First-principles data

formula & symmetry & system & functional & remark & result \\
\hline
Sc$_{4}$SiAsS$_{2}$ & P2/m & - & HISS & - & N(E) within ~0.4 eV of E$_{F}$ 0.206 states/eV per atom \\
rhombohedral trinickel carbide & - & O$_\text{C}$, 1 of 8 replaced & DFT (r2SCAN) & - & N(E) within ~0.4 eV of E$_{F}$ 0.621 states/eV per atom \\
orthorhombic Br2 Cl2 Cs2 Pt1 & Pmm2, No. 25 & point defect O$_{Br}$, 1 in 8 & DFT (r2SCAN) & - & computed width of the largest electronic gap close to E$_{F}$ 0.897 eV; computed HOMO-LUMO energy gap ΔE$_{HL}$ 0.897 eV \\
ZrMnRh$_{2}$ & P4/mmm & neutral V$_\text{Mn}$, supercell size: 32 atoms, reference: pure elements & DFT (r2SCAN) & not the ground state & defect formation enthalpy ΔH$_{f}$ 2.2 eV \\